Calculated properties

* tetragonal Ag₂MnI₄ (space group P4̄2m, #111), Mn-site Cu, 1 in every 4 substituted: optPBE-vdW (remark: doubtful: it includes the strain energy of another functional's geometry) energy of substitution 1.21 eV
* Zr3Nb2MoN6 (space group P3m1), Ti substituting for Nb (site 2 of 2), 1 in 8: GGA-PBEsol energy of substitution -0.93 eV
* monoclinic Ge₃Si (space group C2, #5), Si-site As (next to 3 Ge and 1 Si), 1 in every 6 substituted: GGA-PBEsol energy of substitution 0.26 eV
* rhombohedral K₂SrBe₂F₈ (space group R3̄m, #166), Be-site Li, 1 in every 8 substituted: r²SCAN (remark: doubtful) energy of substitution 5.97 eV